Computed values

According to r2SCAN+rVV10, orthorhombic ThSnS3 (space group No. 62) has a volume of 28.7 A^3/atom.

At the DFT (PBE) level, tetragonal LaNiN (space group No. 131) shows a volume of 16.6 A^3/atom.

According to optB86b-vdW, monoclinic Sb4Se3SI4 (space group No. 6) has a volume of 31.2 A^3/atom.

According to rev-vdW-DF2, triclinic PtSnBr4Cl2 (space group No. 1) has a volume of 29.2 A^3/atom.